Computed values

clausthalite (PbSe), (110) in-plane biaxial strain of -1%
functional: DD-r²SCANH+SOC
remark: doubtful: the gap is so narrow that the bands may be crossed or inverted
calculated bandgap: 0.02 eV
measured: unstrained PbSe (cubic, Fm-3m): band gap 0.27 eV (300 K)

Na2LiRhH6 in Fm-3m
functional: r2SCAN meta-GGA
average volume per atom: 9.3 Å³/atom

Sc2TiN in Immm, lattice parameters set to Sc2ZrN values
functional: PET-OMAD-S (machine-learned potential)
frequency of the lowest Γ-point optical mode (negative values denote imaginary frequencies): 167.3 cm-1

rutile TaO2
functional: HSE06 hybrid DFT
frequency of the lowest Γ-point optical mode (negative values denote imaginary frequencies): 80.10 cm-1

LaAg2Al3 in P6/mmm
functional: MACE-MPA-0 (machine-learned potential)
formation energy from the elements: -0.38 eV per atom

Zr2Sn3S4Se6 in P3m1
functional: PET-OMat-S+D3(BJ) (machine-learned potential)
elastic tensor component C44: 10.27 GPa
Poisson's ratio (Voigt–Reuss–Hill average): 0.256

MgO2 in Immm
functional: vdW-DF3-opt1
average volume per atom: 9.5 Å³/atom

GdAsO4 in I4_1/amd, +1.12% shear, axes [110] and [001]
functional: PBE0
largest on-site spin moment: 6.947 μB
elastic strain energy: 0.311 meV atom⁻¹
shear component of the stress tensor: 0.652 GPa